DFT results

Q: What does r²SCAN+rVV10 give for Cs2HgSnTe4 [Fddd]?
A: The magnetic moment is 0.00 μB per atom.

Q: What does B3LYP give for hexagonal GeO2?
A: The magnetic moment is 0.00 μB per atom.

Task: estimate the r2SCAN meta-GGA result for Ru4ZnSi3 [P4/mmm].
Answer: magnetic moment 0.00 μB per atom

Q: What does r²SCAN+rVV10 give for ErCl3 [P4_2/mnm] (remark: 4f moments left out)?
A: The magnetic moment is 0.00 μB per atom.

Q: What does r²SCAN+rVV10 give for KAlH4 [Pnma]?
A: The magnetic moment is 0.00 μB per atom.

Task: estimate the r2SCAN meta-GGA result for CaRe4Si2 [P42/mnm].
Answer: magnetic moment 0.00 μB per atom

Task: estimate the r2SCAN meta-GGA result for MgCu6Ga6 [Immm].
Answer: magnetic moment 0.00 μB per atom

Q: What does r2SCAN meta-GGA give for V2BN [Cmcm]?
A: The magnetic moment is 0.00 μB per atom.

Task: estimate the r²SCAN+rVV10 result for Ge3Te2Se [Pnma].
Answer: magnetic moment 0.00 μB per atom

Task: estimate the rev-vdW-DF2 result for GeTe2 [P-3m1].
Answer: magnetic moment 0.00 μB per atom

Q: What does r2SCAN meta-GGA give for LaTiN2 [Pnma]?
A: The magnetic moment is 0.00 μB per atom.

Q: What does r2SCAN meta-GGA give for Ti4Ta4Fe15Si9 [F-43m]?
A: The magnetic moment is 0.03 μB per atom.

Task: estimate the HSE06 hybrid DFT result for RbBaIn2(PO4)3 [P2_13].
Answer: magnetic moment 0.00 μB per atom

Task: estimate the r²SCAN+rVV10 result for NaSnN [P6_3mc].
Answer: magnetic moment 0.00 μB per atom

Q: What does rev-vdW-DF2 give for SbAs9Cl26 [P1]?
A: The magnetic moment is 0.00 μB per atom.

Q: What does r²SCAN+rVV10 give for KInThCl6 [P-6]?
A: The magnetic moment is 0.00 μB per atom.

Q: What does r2SCAN meta-GGA give for Li5Ti8O16 [P-42m] (remark: the magnetic order is undecided)?
A: The magnetic moment is 0.03 μB per atom.

Q: What does r²SCAN+rVV10 give for Te4Se [P3_121]?
A: The magnetic moment is 0.00 μB per atom.

Q: What does r2SCAN meta-GGA give for Pb4HfTi3O12 [I4mm]?
A: The magnetic moment is 0.00 μB per atom.

Task: estimate the r²SCAN+U result for KGa2VO6 [I4_1/a].
Answer: magnetic moment 0.00 μB per atom

Task: estimate the r2SCAN meta-GGA result for In3SnN4 [P-43m].
Answer: magnetic moment 0.00 μB per atom

Q: What does r²SCAN+rVV10 give for CdSnI6 [R3]?
A: The magnetic moment is 0.00 μB per atom.

Task: estimate the r²SCAN+rVV10 result for KCaBi [Pnma].
Answer: magnetic moment 0.00 μB per atom

Task: estimate the r2SCAN meta-GGA result for Nb2Mo2SiC3 [P6_3/mmc].
Answer: magnetic moment 0.00 μB per atom